* substrate-free ZrO₂ film 5 cation layers thick, cut parallel to the (-111) plane of the monoclinic P21/c crystal, with 3 HCl taken up on each face per 44 Å² cell: PBEsol on r2SCAN+rVV10 geometries (remark: not checked against measurements) surface energy per unit area (mean of both faces, relative to the crystal and free HCl at 0 K) -0.34 J/m², energy with respect to the bulk monoclinic (P21/c) phase and isolated HCl at 0 K -95.4 meV per cation, average adsorption energy E_ads per HCl molecule, referenced to the clean slab (negative if favourable) -1.317 eV
* unsupported 8-cation-layer (101) slab cleaved from ferroelectric o-Hf₀.₅Zr₀.₅O₂ (Pca21), polar axis c, Hf and Zr in alternate planes, with 1 × (OH⁻ added on the positive face and H⁺ added on the negative face) per 37 Å² cell: HSE06 on r2SCAN+rVV10 geometries (remark: not checked against measurements) surface energy per unit area (mean of both faces, relative to the crystal and free H2O at 0 K) 1.19 J/m², energy with respect to the bulk monoclinic (P21/c) phase and isolated H₂O at 0 K 409.3 meV per cation, bulk energy of the parent phase with respect to monoclinic P21/c bulk 66.5 meV per cation, E(products) − E(reactants) per pair of charges put on the faces when the bare slab takes up H₂O -2.764 eV
* substrate-free HfO₂ film 6 cation layers thick, cut parallel to the (110) plane of the monoclinic P21/c crystal, bare: HSE06 on r2SCAN+rVV10 geometries (remark: not checked against measurements) surface energy per unit area (mean of both faces) 1.50 J/m², energy with respect to the bulk monoclinic (P21/c) phase 590.8 meV per cation, abs(E_vac(top face) − E_vac(bottom face)) 0.00 eV